Simulation summary

We ran AM05 on ordered Mg0.75Zn0.25Se (space group P-43m, No. 215) and found that its bulk elastic modulus is 50 GPa. We ran TM on Zr4BN3 (space group Pm-3m, No. 221) and found that its cell volume per atom is 12.5 A^3/atom. When LuScN2 (space group Cmmm, No. 65) is calculated with r2SCAN, the formation energy from the elements is -2.11 eV per atom. We ran r2SCAN+rVV10 on ordered Zr0.25Ti0.75Te2 (space group R-3m, No. 166) (-1.5% uniaxial strain along [1-100]) and found that its calculated electronic band gap is 0.00 eV. We ran PBEsol+DMFT on RhIn2 (space group I4/mcm, No. 140) and found that its largest lasting magnetic moment of any d shell in the paramagnetic regime is 0.049 μB, its largest instantaneous d-shell moment m_inst is 1.141 μB and its mass enhancement m*/m is 1.054. When ordered ZnS0.2Te0.8 (space group R3m, No. 160) is calculated with HSE03+SOC, the calculated lowest direct bandgap is 1.001 eV. We ran r2SCAN on RbMgCsF4 (space group I4mm, No. 107) (on the lattice of RbMgTlF4) and found that its calculated lowest direct bandgap is 7.701 eV. When Ti3Zn6Si2Ge (space group C2/m, No. 12) is calculated with HSE06, the DOS within ~0.4 eV of EF is 0.253 states/eV per atom, the ω_max(Γ) of the simulation cell is 336.9 cm-1 and the energy relative to the composition-weighted average of TiZn2Si and TiZn2Ge in their P4/mmm forms is 1.199 meV per atom.